First-principles data

[rev-vdW-DF2] splitting of surface-bound SiCl4 into surface-bound SiCl3 and Cl on the Co/Si-terminated (100) face of CoSi already carrying 13.7 adsorbed silicon atoms per square nanometer, in-plane cell area 1.17 nm² (remark: the saddle is mainly another motion than the bond's breaking): d(Si–Cl) at the transition state for the bond being cleaved = 2.18 Å, transition-state imaginary-mode wavenumber with immobile slab atoms, sign dropped = 28 1/cm, net charge on the adsorbate at the saddle point (Bader partitioning) = -0.47 e, ZPE(TS) − ZPE(reactant state) = -0.03 eV
[rev-vdW-DF2] elementary step SiCl2F* → SiClF* + Cl* at the Co/Si-terminated (110) surface of CoSi2: d(Si–Cl) at the transition state for the bond being cleaved = 2.59 Å, transition-state imaginary-mode wavenumber with immobile slab atoms, sign dropped = 26 1/cm, net charge on the adsorbate at the saddle point (Bader partitioning) = -0.30 e, ZPE(TS) − ZPE(reactant state) = -0.01 eV
[rev-vdW-DF2] SiCl4(ads) → SiCl3(ads) + Cl(ads) on Si-terminated Mo3Si(110), N(CH3)2-precovered at 3.7 nm⁻², in-plane cell area 1.35 nm² (remark: the search may have missed a lower arrangement of the layer; DFT didn't follow the whole path): d(Si–Cl) at the transition state for the bond being cleaved = 2.13 Å, transition-state imaginary-mode wavenumber with immobile slab atoms, sign dropped = 108 1/cm, net charge on the adsorbate at the saddle point (Bader partitioning) = -0.24 e, ZPE(TS) − ZPE(reactant state) = -0.02 eV